* TiVMoRh (space group P4mm): r²SCAN Bader partial charge averaged over Ti sites 1.29 e, Bader partial charge averaged over V sites 0.85 e, Bader partial charge averaged over Mo sites -0.80 e, Bader partial charge averaged over Rh sites -1.34 e
* Tl3Ce2VSe6 (space group C2/m): r2SCAN+rVV10 Bader partial charge averaged over Tl sites 0.55 e, Bader partial charge averaged over Ce sites 1.80 e, Bader partial charge averaged over V sites 1.34 e, Bader partial charge averaged over Se sites -1.10 e
* YSc2Al (space group P4/mmm): r²SCAN Bader partial charge averaged over Y sites 0.96 e, Bader partial charge averaged over Sc sites 0.67 e, Bader partial charge averaged over Al sites -2.31 e
* AgMn(PO4)2 (space group P-1): r2SCAN+U Bader partial charge averaged over Ag sites 1.04 e, Bader partial charge averaged over Mn sites 2.15 e, Bader partial charge averaged over P sites 3.88 e, Bader partial charge averaged over O sites -1.37 e
* Pb2UTeO8 (space group P21/c): r²SCAN Bader partial charge averaged over Pb sites 1.47 e, Bader partial charge averaged over U sites 3.05 e, Bader partial charge averaged over Te sites 3.41 e, Bader partial charge averaged over O sites -1.18 e
* C12H12CoN10O2 (space group P21/c): r2SCAN+rVV10 Bader partial charge averaged over Co sites 1.39 e, Bader partial charge averaged over C sites 0.34 e, Bader partial charge averaged over O sites -1.27 e, Bader partial charge averaged over N sites -0.63 e, Bader partial charge averaged over H sites 0.28 e
* BaNi2S3 (space group P41212): r²SCAN Bader partial charge averaged over Ba sites 1.48 e, Bader partial charge averaged over Ni sites 0.50 e, Bader partial charge averaged over S sites -0.82 e
* Pb2Ti4O9F2 (space group C2/m): r²SCAN Bader partial charge averaged over Pb sites 1.54 e, Bader partial charge averaged over Ti sites 2.34 e, Bader partial charge averaged over O sites -1.20 e, Bader partial charge averaged over F sites -0.81 e
* LiSnN (space group C2/m): r2SCAN+rVV10 Bader partial charge averaged over Li sites 0.88 e, Bader partial charge averaged over Sn sites 0.91 e, Bader partial charge averaged over N sites -1.79 e
* MnPd5Au2 (space group Pbam): r²SCAN Bader partial charge averaged over Mn sites 1.04 e, Bader partial charge averaged over Pd sites -0.09 e, Bader partial charge averaged over Au sites -0.31 e
* SmRu3B2 (space group P6/mmm): r²SCAN Bader partial charge averaged over Sm sites 1.50 e, Bader partial charge averaged over Ru sites -0.29 e, Bader partial charge averaged over B sites -0.31 e
* KNiFe2Cl8 (space group C2/m): r2SCAN+U+rVV10 Bader partial charge averaged over K sites 0.89 e, Bader partial charge averaged over Ni sites 1.19 e, Bader partial charge averaged over Fe sites 1.49 e, Bader partial charge averaged over Cl sites -0.63 e
* Sr3EuIrO6 (space group R-3c): r²SCAN Bader partial charge averaged over Sr sites 1.58 e, Bader partial charge averaged over Eu sites 1.80 e, Bader partial charge averaged over Ir sites 1.32 e, Bader partial charge averaged over O sites -1.31 e
* Sc3Zn2Ga (space group P4/mmm): r²SCAN Bader partial charge averaged over Sc sites 1.43 e, Bader partial charge averaged over Zn sites -1.39 e, Bader partial charge averaged over Ga sites -1.50 e
* Cr5C2 (space group C2/c): r²SCAN Bader partial charge averaged over Cr sites 0.66 e, Bader partial charge averaged over C sites -1.65 e
* Ag3InZrTe4 (space group P-43m): r2SCAN+rVV10 Bader partial charge averaged over Ag sites 0.11 e, Bader partial charge averaged over In sites 0.59 e, Bader partial charge averaged over Zr sites 1.62 e, Bader partial charge averaged over Te sites -0.63 e
* VSiAs (space group P4/nmm): r²SCAN Bader partial charge averaged over V sites 1.03 e, Bader partial charge averaged over Si sites -0.37 e, Bader partial charge averaged over As sites -0.67 e
* Ca2CeH8 (space group Immm): r²SCAN Bader partial charge averaged over Ca sites 1.49 e, Bader partial charge averaged over Ce sites 1.85 e, Bader partial charge averaged over H sites -0.60 e
* Ra2CaTe3 (space group P-3m1): r2SCAN+rVV10 Bader partial charge averaged over Ra sites 1.43 e, Bader partial charge averaged over Ca sites 1.50 e, Bader partial charge averaged over Te sites -1.45 e
* Hf5NbC5 (space group C2/m): r²SCAN Bader partial charge averaged over Hf sites 1.73 e, Bader partial charge averaged over Nb sites 1.86 e, Bader partial charge averaged over C sites -2.10 e
* La2AgInSe5 (space group Cmc21): r2SCAN+rVV10 Bader partial charge averaged over Ag sites 0.32 e, Bader partial charge averaged over La sites 1.86 e, Bader partial charge averaged over In sites 1.16 e, Bader partial charge averaged over Se sites -1.04 e
* K2MgThTe4 (space group P2/m): r2SCAN+rVV10 Bader partial charge averaged over K sites 0.79 e, Bader partial charge averaged over Mg sites 1.65 e, Bader partial charge averaged over Th sites 2.08 e, Bader partial charge averaged over Te sites -1.33 e
* NaSm(SeO3)(SeO4) (space group P21/c): r²SCAN Bader partial charge averaged over Na sites 0.91 e, Bader partial charge averaged over Sm sites 2.33 e, Bader partial charge averaged over Se sites 2.52 e, Bader partial charge averaged over O sites -1.18 e
* Tl3RuBr7 (space group P1): r2SCAN+rVV10 Bader partial charge averaged over Tl sites 0.70 e, Bader partial charge averaged over Ru sites 1.07 e, Bader partial charge averaged over Br sites -0.46 e